Calculated properties

PBEsol+SOC predicts that Zn_Pd in L12 TiPd₃ (1 in every 24 substituted) has a substitution energy of 1.0 eV.

OFR2 gives Ni substituting for Al (site 2 of 7) in Hf5Al11 in P4mm (1 in 22) (remark: doubtful: it includes the strain energy of another functional's geometry) a substitution energy of -0.2 eV.

PBEsol predicts that Au substituting for Cd in CdZn3S2Se2 in Cm (1 in 4) has a substitution energy of 2.1 eV.

PET-OMAD-S (machine-learned potential) predicts that Zn_Sn in cubic IrSn₂ in Fm-3m (1 in every 16 substituted) has a substitution energy of 0.6 eV.

rSCAN gives Ag_Mg in half-Heusler MgNiSb (1 in every 8 substituted) (remark: doubtful: it includes the strain energy of another functional's geometry) a substitution energy of 1.4 eV.

r²SCAN predicts that Cd_Ag in orthorhombic AgSn₅ in Fmmm (1 in every 4 substituted) has a substitution energy of 0.0 eV.

r²SCAN predicts that Zn_Al in tetragonal MoRu₃Al₂ in P4/mmm (1 in every 8 substituted) has a substitution energy of 1.7 eV.

r2SCAN+rVV10 gives Cd_Ca in orthorhombic CaScNi₂Al₄ in Amm2 (1 in every 4 substituted) a substitution energy of 0.8 eV.

HSE06 gives Se substituting for O (site 3 of 3) in Ca2Al2O5 in Ima2 (1 in 20) a substitution energy of 4.5 eV.

PBEsol predicts that Cl_S in tetragonal Ag₂CuSbS₄ in I-42m (1 in every 16 substituted) has a substitution energy of -0.7 eV.

PBEsol predicts that Tl substituting for Hg (site 2 of 2) in Hg2SnSiAs4 in I-4 (1 in 8) has a substitution energy of 0.4 eV.

rVV10 predicts that Ga_Mn in orthorhombic YCuMnTe₃ in Cmcm (1 in every 6 substituted) has a substitution energy of -0.8 eV.

SevenNet-0 (machine-learned potential) predicts that Ti substituting for Ir in CuIrS2 in P21/m (1 in 8) has a substitution energy of -2.4 eV.

PBEsol predicts that Sb_Sn in hexagonal La₂Pt₃Sn in P6₃/mmc (1 in every 6 substituted) has a substitution energy of -0.5 eV.

rMS-RPBEl gives Au substituting for In in In in I4/mmm (1 in 32) (remark: doubtful: it includes the strain energy of another functional's geometry) a substitution energy of 0.0 eV.

MACE-MPA-0 (machine-learned potential) predicts that Li_Ge (site 1 of 2) in alpha-trigermanium tetranitride (1 in every 12 substituted) has a substitution energy of 4.2 eV.

PET-MAD-S 1.6 (machine-learned potential) predicts that Tl_Al (5-fold site) in orthorhombic CaZn₂Al₂ in Cmme (1 in every 12 substituted) has a substitution energy of 0.3 eV.

PBEsol gives Ga_In in triclinic Ca₈PtIn₂ in P-1 (1 in every 6 substituted) a substitution energy of 0.2 eV.

rMS-RPBEl gives Hg_Ag in monoclinic K₂AuAgO₄ in Pm (1 in every 4 substituted) (remark: doubtful: it includes the strain energy of another functional's geometry) a substitution energy of 0.5 eV.

BEEF-vdW predicts that Ni_Au in rhombohedral Y₂Rh₃Au in R-3m (1 in every 4 substituted) (remark: doubtful: it includes the strain energy of another functional's geometry) has a substitution energy of -0.1 eV.

MACE-MPA-0 (machine-learned potential) predicts that Sn_Al in orthorhombic YAlGeO₅ in Pbam (1 in every 4 substituted) has a substitution energy of 4.9 eV.

SevenNet-l3i5 (machine-learned potential) gives Si_In in trigonal InAl₅As₃Sb₃ in P3m1 (1 in every 4 substituted) a substitution energy of 0.7 eV.

PET-MAD-S 1.6 (machine-learned potential) predicts that Ru_Nb in 1T-niobium(IV) sulfide (1 in every 9 substituted) (remark: doubtful: it includes the strain energy of another functional's geometry) has a substitution energy of 1.7 eV.

HSE06 gives Pb_Ga in tetragonal ordered Mg₇In₀.₅Ga₀.₅ in P4/mmm (1 in every 4 substituted) a substitution energy of -0.1 eV.

BLYP gives Bi_Ge in monoclinic copper germanium telluride in Cc (1 in every 6 substituted) (remark: doubtful: it includes the strain energy of another functional's geometry) a substitution energy of 0.3 eV.

AM05 gives Mn substituting for Cr in TiCr2 in Fd-3m (1 in 16) a substitution energy of -0.5 eV.

HSE06 gives La_Sc (site 2 of 4) in rhombohedral Sr₃Sc₄O₉ in R3 (1 in every 8 substituted) (remark: doubtful: it includes the strain energy of another functional's geometry) a substitution energy of 1.1 eV.

r²SCAN predicts that Si substituting for C (site 1 of 2) in Hf8C4N in R-3m (1 in 8) has a substitution energy of 2.8 eV.

PBEsol predicts that Hf substituting for Ac in Na2AcBiSe4 in P2/m (1 in 4) has a substitution energy of 2.0 eV.

HSE06 gives Na_Sn in D019 Ti₃Sn (1 in every 6 substituted) a substitution energy of 4.1 eV.

rev-vdW-DF2 predicts that Ir_Hf in cubic trihafnium tetranitride (1 in every 12 substituted) (remark: doubtful: it includes the strain energy of another functional's geometry) has a substitution energy of 7.5 eV.

r2SCAN+D3(BJ) gives Sn_Se in 2H-tantalum(IV) selenide (1 in every 16 substituted) a substitution energy of 2.4 eV.